{"compound": "free-standing HfO2 slab (parent phase: polar orthorhombic Pca21, orientation: (100), cation layers: 8)", "system": "clean slab with relaxed in-plane lattice vectors, areas from the initial (as-cut) cell, polar axis along [001]", "method": "r²SCAN on r²SCAN+rVV10 geometries", "remark": "not checked against measurements", "specific surface energy (mean of both faces) [J m-2]": 1.54, "ΔE vs. bulk monoclinic (P21/c) [meV per cation]": 365.6, "ΔE_bulk of the parent phase relative to the m-phase (P21/c) [meV per cation]": 61.7, "absolute value of the vacuum-level discontinuity across the film [eV]": 0.00}
{"compound": "amorphous indium gallium zinc oxide with an atomic ratio of In:Ga:Zn = 2:1:2", "system": "In atom (with a share of the trapped electrons; neighbours O at 2.13, 2.21, 2.24, 2.26 and 2.33 Å; nearest metal In at 2.81 Å; 2.71 Å from the defect) at interstitial H (charge -1; as a hydroxyl; nearest metals Ga at 2.3 Å, In at 2.4 Å, Zn at 2.7 Å, In at 2.7 Å and Zn at 2.8 Å)", "method": "r²SCAN ΔSCF", "remark": "not checked against measurements; a learned potential made the glass; it may ionize in a larger cell; metals trap two of the electrons, and in HSE06 such forms are almost never as stable as charge +1; without the cell's charged background, about 0.2 eV higher per unit of positive charge", "core-electron binding energy shift ΔCEBE of In 3d from the In mean in the defect-free film [eV]": -0.30}